With PET-OMat-S (machine-learned potential), we obtain for Sn2Ge3SiC2 in Pm (remark: doubtful: the cell and its end members may not have kept one structure) an energy of mixing from Ge5SiC2 and Sn5SiC2 in the Pm structure of 8.391 meV/atom.
Calculations on monoclinic ordered Sn2Ge0.5Si0.5C in Pm with HSE06 (remark: doubtful: it includes the strain energy of another functional's geometry) yield an energy of mixing from Ge5SiC2 and Sn5SiC2 in the Pm structure of -25.41 meV/atom.